{"compound": "Re3 Th1 W3 Zr2(0001)", "space_group": "P-3m1, trigonal", "method": "r2SCAN", "surface formation energy [J m-2]": 1.9}
{"compound": "HfBe2", "space_group": "P6/mmm", "system": "(10-11) surface", "method": "r2SCAN", "surface formation energy [J m-2]": 2.1}
{"compound": "Al3 B1 C1(10-10)", "space_group": "P63/mmc, hexagonal", "method": "r²SCAN+rVV10", "surface formation energy [J m-2]": 1.9}
{"compound": "Ga2 Se1 Te1 Zr2(001)", "space_group": "P4mm, tetragonal", "method": "r²SCAN+rVV10", "surface formation energy [J m-2]": 0.4}
{"compound": "rock-salt LaO", "space_group": "Fm-3m", "system": "(111) surface", "method": "PBE", "surface formation energy [J m-2]": 1.0}
{"compound": "HfZr2", "space_group": "C2/m", "system": "(100) surface", "method": "r2SCAN", "surface formation energy [J m-2]": 1.8}
{"compound": "Ba1 Si2 Sr1(001)", "space_group": "Pmmn, orthorhombic", "method": "PBE", "surface formation energy [J m-2]": 0.2}
{"compound": "H1 N2 Ti6(0001)", "space_group": "P-31m, trigonal", "method": "r2SCAN", "surface formation energy [J m-2]": 2.4}
{"compound": "Ac1 B4 N1 O6(110)", "space_group": "Pmn21, orthorhombic", "method": "r2SCAN", "surface formation energy [J m-2]": 1.0}
{"compound": "Ba1 Ga1 H1 Si1(01-11)", "space_group": "P3m1, trigonal", "method": "r²SCAN+rVV10", "remark": "may be polar", "surface formation energy [J m-2]": 1.0}
{"compound": "C14 Laves phase YRe2(10-10)", "method": "PBE", "surface formation energy [J m-2]": 2.0}
{"compound": "Chevrel-phase YMo6S8(21-31)", "space_group": "R-3, rhombohedral", "method": "r2SCAN", "remark": "perhaps lowered by a distortion", "surface formation energy [J m-2]": 0.7}
{"compound": "Cs1 Pt2 Zn1(0001)", "space_group": "P63/mmc, hexagonal", "method": "PBE", "surface formation energy [J m-2]": 0.3}
{"compound": "Ga1 Ni1 Zr1(11-21)", "space_group": "P-62m, hexagonal", "system": "no spin", "method": "r2SCAN", "surface formation energy [J m-2]": 1.9}
{"compound": "Ce7 N8 Te2(100)", "space_group": "C2/m, monoclinic", "method": "r²SCAN+rVV10", "surface formation energy [J m-2]": 1.0}
{"compound": "Ac1 B2 Rh3(20-21)", "space_group": "P6/mmm, hexagonal", "method": "r2SCAN", "surface formation energy [J m-2]": 1.4}